DFT results

Task: estimate the DFT-HSE06 result for a neutral Au-on-Sc antisite in Sc2PdAu (P4/mmm) (32-atom cell, from the pure elements) (remark: doubtful: it includes the strain energy of another functional's geometry).
Answer: energy of formation 0.59 eV

Q: What does MACE-MPA-0 (machine-learned potential) give for a neutral O vacancy (next to 1 Ti) in tetragonal BaTiO3 (P4mm) (30-atom cell, from the pure elements) (remark: doubtful: the cells may differ in a second way, such as a distortion that only some of them made, so their differences needn't come from the stated change)?
A: The energy of formation is 4.86 eV.

Q: What does PET-MAD-S 1.6 (machine-learned potential) give for the point defect V_As^{×} in ScPd7As2 (I4/mmm, No. 139) (pure-element reservoirs, 30-atom supercell)?
A: The energy of formation is 1.91 eV.

Q: What does SCAN give for the point defect V_O^{×} (site 2 of 2) in ZnC4H4O4 (C2, No. 5) (pure-element reservoirs, 52-atom supercell) (remark: doubtful: it includes the strain energy of another functional's geometry)?
A: The energy of formation is 4.52 eV.

Q: What does DFT-PBEsol give for the point defect V_Ag^{×} (site 2 of 2) in CsRbAg2ZrTe4 (P2, No. 3) (pure-element reservoirs, 36-atom supercell)?
A: The energy of formation is 1.29 eV.

Task: estimate the DFT-PBEsol result for the point defect Te_Zn^{×} (site 3 of 3) in CdZn3S2Te2 (Pm, No. 6) (pure-element reservoirs, 32-atom supercell).
Answer: energy of formation 2.76 eV

Task: estimate the DFT-r2SCAN result for a neutral Zr vacancy (next to 3 C and 3 N) in Zr7C2N5 (P-1) (28-atom cell, from the pure elements).
Answer: energy of formation 4.96 eV

Task: estimate the r2SCAN+rVV10+SOC result for the point defect V_Ag^{×} (next to 8 Ag and 4 Al) in Ag6InAl (P4/mmm, No. 123) (pure-element reservoirs, 32-atom supercell).
Answer: energy of formation 0.84 eV

Task: estimate the DFT-PBEsol result for a neutral H interstitial in Hf2ZrRhAu2Al3 (Amm2) (36-atom cell, from the pure elements).
Answer: energy of formation -0.08 eV

Q: What does DFT-r2SCAN give for the point defect V_B^{×} (site 2 of 2) in neptunium hexaboride (P4/mmm, No. 123) (28-atom simulation cell, B-rich chemical potentials) (remark: doubtful: it includes the strain energy of another functional's geometry)?
A: The energy of formation is 2.61 eV.

Q: What does WC give for the point defect V_Ga^{×} (site 1 of 3) in InGa5P6 (P-4m2, No. 115) (pure-element reservoirs, 24-atom supercell) (remark: doubtful: it includes the strain energy of another functional's geometry)?
A: The energy of formation is 4.32 eV.

Task: estimate the r2SCAN+SOC result for a neutral La vacancy in La2Ag4ZnGa3 (P-4m2) (30-atom cell, from the pure elements) (remark: doubtful: it includes the strain energy of another functional's geometry).
Answer: energy of formation 3.92 eV

Task: estimate the r2SCAN+SOC result for a neutral Zr vacancy (site 3 of 3) in Zr5C3Sn2 (P-1) (30-atom cell, from the pure elements) (remark: doubtful: it includes the strain energy of another functional's geometry).
Answer: energy of formation 4.97 eV

Q: What does r2SCAN+SOC give for the point defect H_i^{×} in La2PdGe2 (C2/m, No. 12) (pure-element reservoirs, 30-atom supercell) (remark: doubtful: it includes the strain energy of another functional's geometry)?
A: The energy of formation is -0.74 eV.

Task: estimate the DFT-HSE06 result for a neutral Kr interstitial in Mg3Si2 (P4/mbm) (40-atom cell, Si-rich) (remark: doubtful: it includes the strain energy of another functional's geometry).
Answer: energy of formation 4.56 eV

Task: estimate the rev-vdW-DF2 result for the point defect Li_i^{×} in GeSi11 (P31m, No. 157) (36-atom simulation cell, Si-rich chemical potentials) (remark: doubtful: it includes the strain energy of another functional's geometry).
Answer: energy of formation 0.52 eV

Task: estimate the DFT-r2SCAN result for the point defect V_Zr^{×} (next to 2 Y and 10 Zr) in YZr11 (P6/mmm, No. 191) (36-atom simulation cell, Zr-rich chemical potentials).
Answer: energy of formation 2.39 eV

Q: What does DFT-PBEsol give for the point defect V_Ru^{×} in RuAsO4 (I4_1md, No. 109) (pure-element reservoirs, 24-atom supercell)?
A: The energy of formation is 3.12 eV.

Task: estimate the DFT-PBEsol result for the point defect H_i^{×} in V2TaNb2C5 (C2/m, No. 12) (pure-element reservoirs, 30-atom supercell).
Answer: energy of formation 1.34 eV

Task: estimate the WC result for the point defect P_Al^{×} (site 1 of 2) in Ga3Al3PAs5 (Pmm2, No. 25) (pure-element reservoirs, 24-atom supercell) (remark: doubtful: it includes the strain energy of another functional's geometry).
Answer: energy of formation 2.67 eV

Q: What does optB88-vdW give for a neutral Si vacancy (next to 4 Hf, 1 Si and 4 Ta) in Hf2Ta3Si4 (P21/c) (36-atom cell, from the pure elements) (remark: doubtful: it includes the strain energy of another functional's geometry)?
A: The energy of formation is 2.22 eV.

Task: estimate the PET-OMat-S (machine-learned potential) result for a neutral Ir-on-Te antisite in La6IrTe2 (P31m) (27-atom cell, from the pure elements).
Answer: energy of formation 2.18 eV

Task: estimate the DFT-HSE06 result for the point defect V_In^{×} in YScZnIn (F-43m, No. 216) (pure-element reservoirs, 32-atom supercell) (remark: doubtful: it includes the strain energy of another functional's geometry).
Answer: energy of formation 1.87 eV

Task: estimate the rMS-RPBEl result for a neutral Al-on-Bi antisite in AlBiO4 (Cmmm) (24-atom cell, from the pure elements) (remark: doubtful: it includes the strain energy of another functional's geometry).
Answer: energy of formation -3.61 eV

Q: What does r2SCAN+SOC give for the point defect V_Rh^{×} in Ca2Rh3Zn (R-3m, No. 166) (pure-element reservoirs, 24-atom supercell)?
A: The energy of formation is 1.43 eV.

Q: What does SevenNet-l3i5 (machine-learned potential) give for the point defect Pd_Al^{×} in Zr3Co2PdAl3 (P31m, No. 157) (pure-element reservoirs, 27-atom supercell) (remark: doubtful: it relaxed to a cell whose proportions differ from the given one's by over 8%)?
A: The energy of formation is 0.05 eV.

Task: estimate the DFT-r2SCAN result for a neutral Cu vacancy in AuCu2Sn3 (R-3c) (24-atom cell, from the pure elements).
Answer: energy of formation 0.36 eV

Q: What does r2SCAN+rVV10 give for a neutral Al vacancy (next to 6 Al, 4 Cu and 4 Ir) in Ru3IrCu2Al6 (P4/mmm) (48-atom cell, from the pure elements)?
A: The energy of formation is 1.77 eV.

Task: estimate the r2SCAN+SOC result for the point defect V_C^{×} (site 2 of 4) in HfTi5C3 (C2/m, No. 12) (pure-element reservoirs, 36-atom supercell) (remark: doubtful: it includes the strain energy of another functional's geometry).
Answer: energy of formation 2.71 eV

Task: estimate the DFT-HSE06 result for the point defect V_Zn^{×} (5-fold site) in Ca2Ag4Zn3Al (P-4m2, No. 115) (pure-element reservoirs, 30-atom supercell) (remark: doubtful: it includes the strain energy of another functional's geometry).
Answer: energy of formation 0.60 eV

Q: What does r2SCAN+SOC give for the point defect Mg_Ir^{×} (14-fold site) in Mg2Ir5B2As (P4/mbm, No. 127) (pure-element reservoirs, 40-atom supercell) (remark: doubtful: it includes the strain energy of another functional's geometry)?
A: The energy of formation is 0.79 eV.

Task: estimate the SevenNet-0 (machine-learned potential) result for the point defect V_Co^{×} in Sc4CoPd2Zn (R-3m, No. 166) (pure-element reservoirs, 32-atom supercell).
Answer: energy of formation 0.78 eV